Calculated properties

B4Fe2Mo (Immm, orthorhombic), (112) surface plane by r2SCAN meta-GGA (remark: on (112), next to B and Fe, at a higher saddle than the lowest, with the bond at 1.26 Å) -> r2SCAN transition-state energy for N2 dissociation 1.535 eV
Al3Mn2Si2 (Cm, monoclinic), (001) surface plane by r2SCAN meta-GGA (remark: on the first side of (001), next to Al, at a higher saddle than the lowest, with the bond at 1.20 Å) -> r2SCAN transition-state energy for N2 dissociation 0.437 eV